At the HSE06 level, orthorhombic intermetallic LaYGaSn (#38) shows an E_form of -0.84 eV per atom.

At the LDA level, monoclinic In₄Ga₂AlAsSb₆ (#8) (remark: doubtful: it includes the strain energy of another functional's geometry) shows an E_form of -0.10 eV per atom.

According to SCAN+rVV10, monoclinic GaAlAs₂Sb₄ (#8) (remark: doubtful: it includes the strain energy of another functional's geometry) has an E_form of 0.05 eV per atom.

According to GAM, hexagonal intermetallic SnCu (#191) has an E_form of 0.10 eV per atom.

According to PET-OMAD-S (machine-learned potential), cubic titanium platinum silicide TiPtSi (#216) has an E_form of -0.98 eV per atom.

At the r²SCAN level, tetragonal Na₂AgAsS₄ (#82) shows an E_form of -0.67 eV per atom.

According to r²SCAN, hexagonal sodium lithium arsenide Na₂LiAs (#194) has an E_form of -0.66 eV per atom.

At the GGA-PBEsol level, HfNbZnC (P-3m1) shows an E_form of -0.48 eV per atom.